First-principles data

At the HISS level, an O vacancy–N complex in the interface region of SiO2 on Si(001), model no. 3 (0.4 Å into the amorphous SiO2 from interface 1) (remark: one site in one model; shallow levels aren't counted; the defect moves or rebonds away from this site; its rebonding leaves an atom further out short of a bond) shows a stable charge with the Fermi level at the VBM of Si of 1 e and a stable charge with the Fermi level at the CBM of Si of 0.00 e.